Relaxed structures from a DFT study of P on Si's site next to a vacancy of O in ZrSiO4 (I41/amd)

They can include metastable forms, forms that only their symmetry keeps from distorting, and reference structures, such as a clean host or a free molecule. Many lattices were held, and may come from another functional. Learned potentials proposed many of the starting structures, and made any amorphous part.

A supercell with the defect (119 O, 1 P, 29 Si and 30 Zr atoms, charge -3), relaxed in r2SCAN:
179
Lattice="-9.9342 3.3114 -8.982 3.3114 9.9342 8.982 9.9342 -3.3114 -8.982" pbc="T T T"
O 0.001 0.444 -16.808
Si 0.011 1.661 -15.729
O -1.2 1.655 -14.657
O 1.243 1.69 -14.674
Zr -3.318 1.565 -14.257
O 3.297 -0.436 -13.798
O 0.001 3.749 -13.137
Zr -0.01 1.643 -12.734
O -4.547 1.669 -12.299
O -2.086 1.669 -12.31
O 2.093 1.685 -12.31
O 2.061 4.975 -11.661
Zr 6.609 -1.654 -11.241
Si -3.312 1.644 -11.249
Si 3.303 1.662 -11.231
Zr -0.004 4.982 -11.203
O -0.025 0.462 -10.838
O -6.616 2.886 -10.804
O 0.008 2.904 -10.782
O 3.3 0.443 -10.161
O -3.307 2.875 -10.17
O 3.293 2.878 -10.155
O 3.309 7.061 -10.162
Si 6.613 1.643 -9.717
Si -0.007 1.655 -9.747
Zr -3.305 4.949 -9.715
Zr 3.31 4.972 -9.736
O 5.386 -1.615 -9.347
O 7.837 -1.617 -9.345
O -5.395 4.952 -9.3
O -1.216 5.014 -9.265
O 1.215 5.027 -9.275
O 5.353 4.954 -9.254
O 1.211 1.642 -8.664
O 5.385 1.65 -8.656
O -1.218 1.676 -8.661
O 1.242 8.284 -8.655
Si 6.609 -1.617 -8.281
Zr -3.309 1.618 -8.248
Zr 3.303 1.65 -8.238
Si -6.618 4.968 -8.234
Si 0.004 5.026 -8.181
Zr 3.305 8.276 -8.233
O 3.312 -0.431 -7.814
O -3.295 3.736 -7.801
O 3.272 3.736 -7.808
O -3.322 6.172 -7.798
O 3.322 6.18 -7.791
O 6.609 -0.42 -7.19
O -6.616 3.752 -7.161
O 0.015 3.769 -7.153
O -6.608 6.19 -7.165
O 6.592 3.73 -7.123
O 0.003 6.217 -7.063
O 6.579 6.183 -7.129
Zr 6.621 1.636 -6.709
Zr -0.008 1.673 -6.75
Si -3.3 4.954 -6.724
Si 3.317 4.95 -6.73
Zr 0.027 8.382 -6.563
O 4.566 8.316 -6.381
O 2.085 1.65 -6.313
O 8.717 1.647 -6.299
O -4.533 1.668 -6.308
O -2.086 1.671 -6.306
O 4.522 1.657 -6.311
O -2.097 8.223 -6.289
O -4.531 8.288 -6.306
O 2.154 8.277 -6.309
O -4.529 4.946 -5.661
O 4.549 4.884 -5.678
O 8.706 4.966 -5.666
O -2.084 4.979 -5.646
O 2.114 4.963 -5.638
Si 3.388 8.275 -5.252
Si -3.311 1.663 -5.244
Si 3.305 1.651 -5.239
Si 9.938 1.651 -5.231
Zr -6.623 4.97 -5.24
Zr 0.027 5.023 -5.187
Zr 6.625 4.96 -5.226
Si -3.313 8.27 -5.218
O -0.03 9.583 -4.971
O -0.001 0.441 -4.835
O 6.62 0.446 -4.818
O 0.009 2.883 -4.823
O 6.646 2.877 -4.789
O -6.625 7.066 -4.819
O 6.625 7.059 -4.813
O 0.294 7.086 -4.606
O 3.619 6.992 -4.29
O 3.298 0.429 -4.173
O -3.31 2.88 -4.168
O 3.318 2.865 -4.161
O 9.927 2.877 -4.161
O -3.367 7.037 -4.169
O -3.349 9.511 -4.182
O 3.498 9.534 -4.238
Si 0.003 1.66 -3.757
Si 6.63 1.643 -3.734
Zr -3.309 4.985 -3.728
Zr 3.34 4.974 -3.736
Zr 9.935 4.969 -3.743
Si -6.638 8.285 -3.741
Si 6.597 8.277 -3.738
O 1.241 4.862 -3.282
O 5.43 4.919 -3.32
O -5.408 4.96 -3.318
O -1.207 4.964 -3.313
O 7.858 4.969 -3.302
P 1.023 7.885 -3.319
O -1.222 1.644 -2.693
O 1.221 1.641 -2.68
O 5.408 1.649 -2.662
O 7.846 1.65 -2.65
O -5.446 8.283 -2.656
O 7.839 8.28 -2.691
O -1.381 8.25 -2.556
O 5.402 8.27 -2.645
Zr 3.198 8.245 -2.365
Zr 3.316 1.647 -2.253
Si 0.004 4.927 -2.231
Si 6.635 4.95 -2.232
Zr -3.255 8.276 -2.206
O -3.308 3.743 -1.822
O 3.342 3.709 -1.802
O 9.938 3.765 -1.812
O 3.396 6.133 -1.846
O -3.339 6.163 -1.807
O 9.941 6.194 -1.81
O -3.334 10.387 -1.823
O -0.009 3.694 -1.179
O 6.629 3.73 -1.163
O 6.625 6.173 -1.169
O 0 10.388 -1.17
O -0.061 6.089 -1.109
Zr -0.105 8.242 -0.965
Zr -0.004 1.646 -0.755
Si 3.338 4.948 -0.751
Zr 6.569 8.273 -0.762
Si -3.311 11.598 -0.756
Si 9.94 4.979 -0.717
O 2.066 8.275 -0.421
O 2.097 1.652 -0.324
O 4.557 8.272 -0.253
O -2.129 8.27 -0.229
O -2.112 4.945 0.348
O 2.105 4.952 0.312
O 4.545 4.956 0.34
O 8.705 4.964 0.326
O -4.531 11.601 0.306
O -2.096 11.592 0.324
Si 3.253 8.284 0.694
Zr -0.006 4.979 0.757
Zr 6.654 4.958 0.769
Si -3.359 8.265 0.791
O 0 2.876 1.163
O -0.001 7.032 1.195
O 6.644 7.049 1.176
O 0 9.528 1.204
O 9.938 7.071 1.709
O 3.243 7.067 1.795
O 3.241 9.501 1.792
Zr 3.318 4.979 2.237
Si -0.013 8.277 2.219
Si 6.606 8.279 2.233
Zr -3.308 11.588 2.238
O 1.226 4.955 2.681
O 1.198 8.277 3.323
O 5.369 8.281 3.284
O 7.812 8.293 3.311
Zr 3.289 8.284 3.71
O 3.296 6.193 4.159
O -0.003 10.372 4.807
Zr 6.631 8.256 5.23
O 4.527 8.285 5.647
O 2.09 8.28 5.657
Si 3.316 8.276 6.725
O 3.315 9.498 7.793

A supercell with the defect (239 O, 1 P, 59 Si and 60 Zr atoms, charge -3), relaxed in r2SCAN:
359
Lattice="13.2456 6.6228 -5.988 -3.3114 16.557 -2.994 13.2456 0 11.976" pbc="T T T"
Zr 9.939 21.518 -8.235
O 9.927 19.451 -7.796
Si 9.927 18.224 -6.731
O 8.668 14.905 -6.263
O 8.715 21.528 -6.303
O 11.153 21.528 -6.303
O 11.121 14.894 -6.22
O 8.702 11.576 -5.652
O 4.533 18.215 -5.662
O 8.708 18.226 -5.652
O 11.141 18.221 -5.651
O 11.13 11.564 -5.635
Zr 13.245 18.173 -5.257
Si 9.936 8.273 -5.236
Zr 13.238 11.601 -5.235
Si 9.89 14.901 -5.202
Zr 6.623 18.209 -5.236
Si 9.935 21.528 -5.23
O 13.243 7.05 -4.802
O 13.243 9.489 -4.804
O 13.247 13.649 -4.792
O 6.617 13.682 -4.809
O 6.609 16.13 -4.803
O 13.249 16.152 -4.785
O 6.629 20.303 -4.808
O 13.241 20.298 -4.816
O 13.242 22.74 -4.807
O 9.936 7.051 -4.165
O 9.932 9.488 -4.16
O 3.319 13.684 -4.165
O 3.314 16.121 -4.17
O 9.93 20.312 -4.154
O 9.89 13.679 -4.128
O 9.891 16.126 -4.129
Zr 3.303 11.566 -3.754
Si 13.237 14.898 -3.775
Zr 9.94 4.967 -3.74
Si 6.603 8.273 -3.736
Si 13.238 8.274 -3.732
Zr 9.929 11.587 -3.736
Si 6.617 14.903 -3.741
Zr 3.309 18.207 -3.74
Zr 9.937 18.219 -3.735
Si 13.241 21.513 -3.742
O 7.861 4.967 -3.311
O 5.408 11.613 -3.322
O 7.843 11.585 -3.309
O 12.017 11.578 -3.302
O 14.472 11.572 -3.309
O 5.402 18.218 -3.311
O 7.842 18.22 -3.309
O 12.016 18.225 -3.308
O 14.469 18.229 -3.312
O 7.843 8.273 -2.681
O 12.02 8.273 -2.657
O 14.461 8.274 -2.661
O -1.22 14.908 -2.667
O 1.218 14.908 -2.669
O 5.4 14.907 -2.664
O 7.83 14.904 -2.657
O 12.019 14.9 -2.675
O 14.447 14.899 -2.667
O 12.023 21.52 -2.66
O 14.463 21.519 -2.67
O 5.408 8.267 -2.643
Zr 3.196 8.243 -2.369
Si 0.002 11.581 -2.266
Zr 3.306 14.89 -2.251
Zr 16.541 14.9 -2.277
Zr 16.553 21.518 -2.25
Si 6.636 4.955 -2.244
Zr 9.915 8.276 -2.237
Zr 16.551 8.274 -2.247
Si 6.618 11.592 -2.245
Si 13.246 11.584 -2.247
Zr 9.934 14.904 -2.236
Si 6.622 18.217 -2.24
Si 13.244 18.219 -2.25
O 3.291 10.387 -1.858
O 3.339 3.708 -1.801
O 3.394 6.133 -1.849
O 9.943 6.183 -1.813
O 9.927 10.368 -1.818
O 16.567 10.367 -1.826
O 3.319 12.825 -1.813
O 9.93 12.811 -1.808
O 16.564 12.811 -1.834
O 3.316 16.991 -1.819
O 9.934 17.005 -1.806
O 16.556 16.99 -1.832
O 16.56 19.432 -1.824
O 9.931 19.45 -1.803
O 6.635 3.737 -1.168
O 6.631 6.17 -1.168
O 13.246 6.19 -1.16
O -0.001 10.393 -1.166
O 6.624 10.378 -1.168
O 13.246 10.366 -1.169
O 0.001 12.815 -1.191
O 6.621 12.812 -1.17
O 13.245 12.805 -1.176
O 6.623 16.998 -1.167
O 13.244 17 -1.174
O 13.242 19.437 -1.172
O -0.06 6.086 -1.11
Zr -0.096 8.242 -0.97
Si 3.33 4.949 -0.755
Zr 6.57 8.275 -0.757
Si 3.306 11.579 -0.769
Si 16.565 11.592 -0.761
Zr 13.245 14.903 -0.768
Si 16.558 18.209 -0.757
Si 9.941 4.965 -0.74
Zr 13.238 8.281 -0.729
Si 9.929 11.587 -0.746
Zr -0.001 14.882 -0.748
Zr 6.62 14.9 -0.75
Si 9.934 18.225 -0.739
O 2.072 8.27 -0.418
O 2.093 1.643 -0.318
O 4.538 1.645 -0.314
O 8.705 8.276 -0.329
O 11.146 8.278 -0.316
O 15.338 8.277 -0.325
O 17.778 8.275 -0.327
O 2.091 14.905 -0.322
O 4.533 14.906 -0.321
O 8.712 14.909 -0.32
O 11.153 14.908 -0.323
O 15.335 14.904 -0.337
O 17.776 14.904 -0.337
O 15.337 21.518 -0.327
O 17.776 21.526 -0.333
O 4.568 8.27 -0.247
O 2.102 4.952 0.313
O 4.539 4.953 0.338
O 8.722 4.96 0.331
O 11.159 4.967 0.339
O 2.097 11.602 0.321
O 4.526 11.576 0.315
O 8.711 11.591 0.329
O 11.152 11.582 0.319
O 15.342 11.592 0.305
O 17.783 11.593 0.315
O 8.714 18.223 0.332
O 11.154 18.221 0.332
O 15.338 18.213 0.316
O 17.776 18.208 0.318
Si 3.26 8.275 0.693
Si 16.558 8.277 0.747
Zr 6.615 11.58 0.746
Zr 13.247 11.593 0.738
Zr 19.876 11.594 0.748
Si 3.311 14.899 0.747
Si 16.557 14.904 0.734
Zr 13.246 18.212 0.746
Zr 19.872 18.208 0.749
Si 16.559 21.521 0.744
Si 3.313 1.648 0.752
Zr 6.627 4.972 0.751
Zr 13.247 4.987 0.775
Si 9.918 8.277 0.751
Si 9.934 14.911 0.751
Zr 6.626 18.215 0.754
O 6.625 2.875 1.177
O 6.645 7.049 1.183
O 13.248 7.074 1.185
O 19.878 7.055 1.162
O 6.64 9.504 1.182
O 13.248 9.504 1.187
O 19.876 9.495 1.16
O 6.62 13.681 1.173
O 13.245 13.692 1.158
O 19.86 13.683 1.167
O 6.624 16.123 1.174
O 13.246 16.127 1.168
O 19.856 16.121 1.166
O 13.228 20.299 1.165
O 19.864 20.306 1.17
O 19.868 22.741 1.17
O 3.311 0.432 1.83
O 3.311 2.869 1.823
O 9.936 2.878 1.829
O 3.254 7.061 1.799
O 9.922 7.055 1.821
O 16.563 7.054 1.814
O 3.253 9.49 1.798
O 9.924 9.5 1.819
O 16.561 9.505 1.807
O 3.315 13.681 1.821
O 9.929 13.687 1.817
O 16.554 13.683 1.804
O 3.311 16.119 1.819
O 9.932 16.132 1.821
O 16.55 16.125 1.808
O 16.576 20.296 1.808
Si 6.624 1.654 2.246
Zr 3.307 4.974 2.231
Si 6.628 8.278 2.244
Si 19.876 8.276 2.235
Zr 3.3 11.575 2.227
Zr 9.932 11.587 2.242
Zr 16.558 11.594 2.233
Si 6.623 14.901 2.244
Si 13.244 14.906 2.239
Si 19.858 14.902 2.247
Zr 16.56 18.211 2.242
Si 19.87 21.524 2.245
Zr 9.94 4.975 2.26
Zr 16.55 4.972 2.255
Si 13.249 8.29 2.284
Zr 9.938 18.244 2.255
O 12.023 11.63 2.636
O 14.468 11.633 2.628
O 5.404 4.972 2.671
O 7.847 4.956 2.674
O 12.031 5.009 2.704
O 14.46 5.015 2.7
O 5.395 11.588 2.664
O 7.837 11.596 2.669
O 18.651 11.593 2.663
O 21.085 11.577 2.661
O 12.031 18.212 2.672
O 14.469 18.211 2.665
O 18.648 18.21 2.669
O 21.084 18.222 2.664
O 5.405 1.652 3.318
O 7.844 1.656 3.32
O 5.396 8.277 3.303
O 7.842 8.279 3.325
O 12.007 8.278 3.317
O 14.488 8.278 3.321
O 18.654 8.276 3.29
O 21.097 8.274 3.307
O 5.402 14.902 3.315
O 7.842 14.903 3.318
O 12.02 14.906 3.307
O 14.465 14.907 3.308
O 18.618 14.904 3.299
O 21.049 14.905 3.332
O 18.652 21.522 3.318
O 21.089 21.527 3.318
Si 6.624 4.966 3.742
Zr 16.55 8.283 3.745
Zr 23.186 8.28 3.743
Si 6.615 11.591 3.738
Si 13.249 11.628 3.703
Si 19.871 11.589 3.739
Zr 9.939 14.908 3.739
Zr 16.551 14.902 3.737
Si 13.252 18.208 3.745
Si 19.871 18.215 3.741
Si 13.247 5.024 3.795
Zr 9.96 8.275 3.76
Zr 23.247 14.901 3.779
O 16.562 10.388 4.143
O 16.553 12.818 4.149
O 9.95 3.745 4.178
O 9.923 6.177 4.168
O 16.58 6.175 4.17
O 9.936 10.376 4.16
O 23.183 10.352 4.18
O 9.923 12.814 4.156
O 23.151 12.779 4.179
O 9.931 17.001 4.163
O 16.556 16.994 4.164
O 23.154 17.017 4.174
O 16.574 19.426 4.161
O 13.256 10.382 4.709
O 6.621 3.745 4.812
O 13.257 3.767 4.823
O 6.626 6.185 4.814
O 19.875 6.183 4.808
O 6.615 10.372 4.81
O 19.88 10.367 4.807
O 6.612 12.813 4.809
O 13.247 12.836 4.778
O 19.868 12.807 4.811
O 13.25 16.984 4.811
O 19.859 17.002 4.821
O 19.87 19.436 4.814
O 13.245 6.216 4.91
Zr 6.622 1.655 5.237
Si 16.569 4.954 5.243
Zr 6.63 8.28 5.234
Zr 19.873 8.28 5.228
Si 9.924 11.596 5.235
Si 16.566 11.599 5.227
Zr 6.623 14.901 5.237
Zr 19.877 14.899 5.224
Si 16.561 18.212 5.239
Si 9.947 4.968 5.253
Si 23.169 11.574 5.253
Zr 13.247 14.883 5.254
Zr 13.271 8.38 5.42
O 17.816 8.309 5.589
O 8.716 1.656 5.663
O 11.153 1.656 5.665
O 11.142 8.229 5.679
O 8.712 8.283 5.665
O 15.404 8.272 5.662
O 21.968 8.274 5.662
O 24.403 8.264 5.67
O 8.71 14.9 5.663
O 11.145 14.906 5.656
O 15.343 14.907 5.661
O 17.779 14.904 5.659
O 17.812 4.886 6.28
O 8.714 4.952 6.308
O 11.162 4.985 6.329
O 15.366 4.962 6.332
O 8.695 11.598 6.295
O 11.135 11.61 6.302
O 15.357 11.592 6.299
O 17.798 11.627 6.281
O 15.343 18.208 6.313
Si 9.935 1.66 6.739
Zr 19.871 4.968 6.735
Si 16.637 8.269 6.722
Zr 13.244 11.497 6.709
Zr 19.859 11.589 6.741
Si 9.931 14.892 6.736
Si 16.563 14.897 6.734
Zr 13.245 18.208 6.732
Zr 13.273 5.03 6.791
Si 9.931 8.271 6.757
O 13.214 9.58 7.012
O 13.241 13.701 7.147
O 13.249 2.883 7.158
O 19.877 7.056 7.155
O 19.864 9.494 7.16
O 13.246 16.134 7.17
O 13.538 7.086 7.368
O 16.871 6.986 7.682
O 16.751 9.531 7.733
O 9.933 0.434 7.805
O 9.936 2.877 7.811
O 16.573 2.866 7.814
O 9.88 7.037 7.804
O 9.896 9.513 7.792
O 9.925 13.677 7.81
O 9.933 16.113 7.808
Si 13.248 1.664 8.232
Zr 9.941 4.988 8.247
Zr 16.583 4.976 8.238
Zr 9.952 11.566 8.233
Si 13.245 14.898 8.228
O 18.68 4.917 8.644
P 14.271 7.895 8.647
O 14.473 11.602 8.647
O 14.485 4.86 8.693
O 12.036 4.957 8.664
O 12.011 11.608 8.662
O 12.024 1.646 9.301
O 14.467 1.642 9.305
O 11.874 8.246 9.414
Si 13.248 4.922 9.746
O 13.231 3.69 10.805
Zr 13.249 1.644 11.239

A supercell with the defect (240 O, 1 P, 59 Si and 60 Zr atoms, charge +1), relaxed in r2SCAN:
360
Lattice="13.2456 6.6228 -5.988 -3.3114 16.557 -2.994 13.2456 0 11.976" pbc="T T T"
Zr 9.932 21.525 -8.232
O 9.935 19.428 -7.813
Si 9.936 18.21 -6.738
O 8.715 14.902 -6.323
O 11.153 14.902 -6.346
O 8.715 21.523 -6.314
O 11.154 21.523 -6.313
O 8.716 11.594 -5.666
O 11.158 11.596 -5.667
O 4.531 18.212 -5.663
O 8.717 18.21 -5.666
O 11.158 18.208 -5.668
Si 9.939 14.902 -5.251
Si 9.935 8.279 -5.24
Zr 13.245 11.581 -5.234
Zr 6.622 18.215 -5.24
Zr 13.246 18.222 -5.235
Si 9.934 21.523 -5.24
O 13.246 7.06 -4.816
O 13.245 9.498 -4.815
O 6.623 13.682 -4.815
O 13.245 13.688 -4.818
O 6.623 16.12 -4.816
O 13.246 16.115 -4.819
O 6.624 20.305 -4.815
O 13.245 20.306 -4.814
O 13.244 22.744 -4.816
O 9.934 7.06 -4.166
O 9.935 9.5 -4.168
O 3.308 13.681 -4.167
O 9.943 13.683 -4.178
O 3.31 16.121 -4.165
O 9.944 16.121 -4.179
O 9.935 20.303 -4.167
Zr 9.934 4.967 -3.742
Si 6.634 8.279 -3.747
Si 13.247 8.277 -3.742
Zr 3.319 11.596 -3.742
Zr 9.934 11.591 -3.743
Si 6.623 14.902 -3.741
Si 13.245 14.902 -3.733
Zr 3.313 18.213 -3.742
Zr 9.933 18.213 -3.745
Si 13.245 21.526 -3.74
O 7.842 4.968 -3.32
O 5.404 11.587 -3.318
O 7.843 11.59 -3.32
O 12.027 11.591 -3.321
O 14.463 11.591 -3.321
O 5.404 18.213 -3.319
O 7.843 18.212 -3.319
O 12.027 18.212 -3.321
O 14.464 18.211 -3.321
O 5.41 8.278 -2.672
O 7.845 8.279 -2.667
O 12.027 8.279 -2.67
O 14.466 8.279 -2.67
O -1.22 14.902 -2.669
O 1.22 14.901 -2.668
O 5.403 14.9 -2.669
O 7.844 14.901 -2.671
O 12.025 14.902 -2.668
O 14.466 14.901 -2.668
O 12.025 21.525 -2.666
O 14.464 21.525 -2.668
Zr 3.361 8.278 -2.261
Si 6.624 4.968 -2.246
Zr 9.938 8.279 -2.246
Zr 16.558 8.28 -2.245
Si 0 11.586 -2.242
Si 6.625 11.589 -2.245
Si 13.245 11.59 -2.245
Zr 3.313 14.904 -2.243
Zr 9.932 14.902 -2.248
Zr 16.557 14.901 -2.248
Si 6.623 18.212 -2.246
Si 13.245 18.212 -2.245
Zr 16.557 21.524 -2.246
O 3.311 3.752 -1.824
O 3.305 6.192 -1.826
O 9.934 6.188 -1.821
O 3.305 10.364 -1.826
O 9.935 10.371 -1.822
O 16.556 10.371 -1.822
O 3.311 12.805 -1.824
O 9.935 12.81 -1.824
O 16.556 12.81 -1.824
O 3.311 16.993 -1.821
O 9.935 16.993 -1.825
O 16.557 16.992 -1.824
O 9.935 19.434 -1.82
O 16.556 19.432 -1.823
O 6.622 3.748 -1.173
O 0 6.208 -1.188
O 6.622 6.189 -1.174
O 13.246 6.186 -1.172
O 0.001 10.349 -1.187
O 6.623 10.368 -1.173
O 13.245 10.371 -1.172
O 0 12.801 -1.168
O 6.622 12.809 -1.173
O 13.246 12.81 -1.172
O 6.623 16.993 -1.173
O 13.246 16.992 -1.173
O 13.245 19.432 -1.172
Zr 13.247 8.278 -0.753
Si 9.934 18.212 -0.75
Si 3.31 4.971 -0.75
Si 9.935 4.968 -0.748
Zr 0 8.278 -0.704
Zr 6.636 8.278 -0.741
Si 3.31 11.587 -0.75
Si 9.935 11.591 -0.748
Si 16.556 11.591 -0.748
Zr 0 14.904 -0.747
Zr 6.622 14.902 -0.747
Zr 13.246 14.902 -0.745
Si 16.557 18.212 -0.75
O 2.093 8.277 -0.358
O 2.092 1.656 -0.325
O 4.53 1.656 -0.326
O 4.531 8.277 -0.335
O 8.717 8.279 -0.323
O 11.156 8.279 -0.324
O 15.336 8.278 -0.324
O 17.776 8.279 -0.324
O 2.091 14.899 -0.325
O 4.53 14.9 -0.326
O 8.715 14.901 -0.326
O 11.154 14.901 -0.325
O 15.337 14.901 -0.326
O 17.777 14.901 -0.325
O 15.335 21.525 -0.324
O 17.776 21.524 -0.325
O 2.087 4.971 0.32
O 4.529 4.97 0.322
O 8.715 4.968 0.325
O 11.154 4.967 0.328
O 2.088 11.584 0.32
O 4.53 11.585 0.322
O 8.715 11.59 0.325
O 11.154 11.59 0.327
O 15.337 11.591 0.327
O 17.776 11.59 0.325
O 8.716 18.212 0.325
O 11.153 18.212 0.325
O 15.337 18.213 0.324
O 17.776 18.212 0.324
Si 3.312 1.656 0.749
Zr 6.623 4.965 0.748
Si 3.308 8.277 0.737
Si 9.938 8.278 0.749
Si 16.557 8.278 0.748
Zr 6.623 11.592 0.748
Zr 19.866 11.588 0.746
Si 3.311 14.9 0.749
Si 9.934 14.898 0.747
Si 16.556 14.901 0.748
Zr 6.621 18.212 0.749
Zr 13.247 18.213 0.748
Zr 19.866 18.215 0.746
Si 16.556 21.524 0.748
Zr 13.245 4.966 0.751
Zr 13.246 11.591 0.75
O 6.623 2.876 1.172
O 6.623 7.059 1.172
O 13.245 7.058 1.171
O 19.868 7.059 1.173
O 6.623 9.498 1.172
O 13.246 9.5 1.171
O 19.869 9.499 1.173
O 6.623 13.682 1.172
O 13.246 13.68 1.175
O 19.868 13.681 1.172
O 6.623 16.121 1.172
O 13.245 16.121 1.172
O 19.868 16.121 1.171
O 13.242 20.306 1.175
O 19.869 20.304 1.173
O 19.868 22.744 1.172
O 3.311 0.436 1.821
O 3.311 2.877 1.821
O 9.935 2.875 1.822
O 3.303 7.059 1.81
O 9.936 7.06 1.825
O 16.555 7.06 1.824
O 3.302 9.496 1.81
O 9.935 9.497 1.824
O 16.556 9.496 1.824
O 3.311 13.679 1.821
O 9.935 13.68 1.822
O 16.556 13.681 1.823
O 3.311 16.12 1.822
O 9.934 16.117 1.82
O 16.557 16.12 1.822
O 16.556 20.305 1.822
Si 6.623 1.656 2.246
Zr 3.313 4.966 2.245
Zr 9.933 4.965 2.247
Zr 16.557 4.966 2.247
Si 6.621 8.279 2.245
Si 13.246 8.279 2.236
Si 19.87 8.279 2.244
Zr 3.313 11.59 2.245
Zr 9.935 11.59 2.246
Zr 16.557 11.591 2.246
Si 6.623 14.902 2.246
Si 13.245 14.902 2.245
Si 19.857 14.901 2.242
Zr 9.934 18.2 2.237
Zr 16.557 18.213 2.245
Si 19.869 21.524 2.245
O 5.403 4.968 2.669
O 7.843 4.968 2.67
O 12.026 4.977 2.681
O 14.463 4.976 2.681
O 5.404 11.588 2.668
O 7.844 11.589 2.67
O 12.028 11.58 2.681
O 14.465 11.581 2.681
O 18.647 11.589 2.67
O 21.087 11.592 2.671
O 12.024 18.214 2.669
O 14.465 18.213 2.668
O 18.649 18.211 2.668
O 21.088 18.21 2.67
O 5.403 1.656 3.319
O 7.843 1.656 3.319
O 5.402 8.278 3.318
O 7.842 8.278 3.319
O 12.032 8.279 3.321
O 14.458 8.278 3.322
O 18.65 8.279 3.318
O 21.088 8.28 3.319
O 5.403 14.901 3.319
O 7.843 14.901 3.319
O 12.026 14.901 3.319
O 14.464 14.901 3.319
O 18.646 14.901 3.322
O 21.081 14.901 3.316
O 18.649 21.525 3.319
O 21.089 21.524 3.318
Si 6.623 4.967 3.742
Zr 9.925 8.278 3.738
Zr 16.566 8.278 3.737
Zr 23.179 8.276 3.744
Si 6.623 11.589 3.742
Si 19.866 11.59 3.743
Zr 9.932 14.897 3.743
Zr 16.554 14.902 3.742
Zr 23.131 14.902 3.727
Si 13.245 18.214 3.74
Si 19.867 18.211 3.742
Si 13.245 4.971 3.754
Si 13.247 11.585 3.754
O 9.937 3.75 4.169
O 9.938 6.191 4.171
O 16.551 6.191 4.171
O 9.94 10.366 4.17
O 16.553 10.366 4.171
O 23.18 10.374 4.165
O 9.939 12.807 4.169
O 16.554 12.808 4.17
O 23.186 12.816 4.162
O 9.935 16.99 4.165
O 16.557 16.993 4.167
O 23.186 16.988 4.162
O 16.556 19.433 4.167
O 6.623 3.748 4.816
O 13.245 3.748 4.825
O 6.624 6.187 4.815
O 13.245 6.186 4.849
O 19.867 6.187 4.815
O 6.624 10.369 4.815
O 13.247 10.371 4.849
O 19.867 10.371 4.817
O 6.623 12.808 4.815
O 13.246 12.808 4.825
O 19.869 12.811 4.816
O 13.245 16.995 4.814
O 19.869 16.99 4.814
O 19.869 19.431 4.815
Zr 6.623 1.654 5.239
Si 9.937 4.969 5.241
Si 16.553 4.969 5.241
Zr 6.62 8.278 5.239
Zr 13.246 8.278 5.195
Zr 19.871 8.278 5.238
Si 9.938 11.588 5.241
Si 16.554 11.589 5.241
Si 23.182 11.594 5.238
Zr 6.622 14.901 5.239
Zr 13.245 14.913 5.233
Zr 19.856 14.902 5.247
Si 16.557 18.213 5.24
O 8.715 1.656 5.664
O 11.156 1.657 5.664
O 8.723 8.279 5.658
O 11.175 8.279 5.678
O 15.316 8.278 5.678
O 17.768 8.278 5.658
O 21.96 8.279 5.663
O 24.4 8.28 5.663
O 8.715 14.901 5.663
O 11.156 14.9 5.664
O 15.334 14.9 5.664
O 17.773 14.901 5.666
O 8.718 4.968 6.316
O 11.16 4.974 6.317
O 15.331 4.973 6.317
O 17.772 4.968 6.315
O 8.719 11.589 6.314
O 11.161 11.584 6.316
O 15.332 11.583 6.317
O 17.773 11.589 6.316
O 15.337 18.213 6.312
Si 9.935 1.654 6.736
Zr 19.871 4.965 6.734
Si 9.938 8.278 6.733
Si 16.554 8.278 6.732
Zr 19.87 11.591 6.736
Si 9.935 14.902 6.736
Si 16.553 14.902 6.738
Zr 13.248 18.215 6.738
Zr 13.245 4.918 6.751
Zr 13.246 11.639 6.751
O 13.246 2.868 7.162
O 13.245 7.098 7.243
O 19.869 7.06 7.159
O 13.246 9.459 7.242
O 19.869 9.499 7.16
O 13.246 13.689 7.163
O 13.246 16.123 7.158
O 9.935 0.436 7.811
O 9.937 2.875 7.809
O 16.554 2.876 7.808
O 9.933 7.062 7.812
O 16.559 7.062 7.812
O 9.933 9.495 7.811
O 16.558 9.494 7.811
O 9.937 13.682 7.809
O 9.935 16.121 7.81
Si 13.246 1.645 8.238
Zr 9.927 4.96 8.234
Zr 16.564 4.961 8.233
P 13.246 8.279 8.233
Zr 9.927 11.597 8.233
Si 13.246 14.912 8.238
O 12.029 4.965 8.655
O 14.462 4.965 8.655
O 18.648 4.97 8.658
O 12.029 11.591 8.655
O 14.462 11.591 8.654
O 12.065 8.279 9.224
O 14.426 8.279 9.224
O 12.027 1.656 9.308
O 14.467 1.655 9.307
Si 13.245 4.97 9.734
O 13.245 3.756 10.809
Zr 13.246 1.653 11.229
